r2SCAN+rVV10 gives GeP2Se6 [R3] a shear modulus G of 15.8 GPa, an E of 38.7 GPa, a Poisson's ratio σ of 0.23, a density of 4.53 g/cm³, a bulk modulus (K) of 20.7 GPa and a Ranganathan–Ostoja-Starzewski anisotropy index of 3.6.
DFT-r2SCAN predicts that La8CoPd2 [C2/m] has a cell volume per atom of 31.9 Å^3/atom.
DFT-r2SCAN gives SrZnSi2 [Cmcm] an ε_2^inter(3 eV) of 14 and an ε_2^inter(5 eV) of 8.5.
DFT-r2SCAN predicts that La4Rh3Cu [Pmm2] has a bare Drude plasma energy of 3.87 eV, a minimum Drude plasma frequency over polarization directions of 3.50 eV, a lowest bulk plasmon energy of 10.35 eV, a solar absorptance at zero transmittance of 43 %, a VLT (10 nm film) of 21 % and a hyperbolic spectral bandwidth Δ(ħω) of 0.00 eV.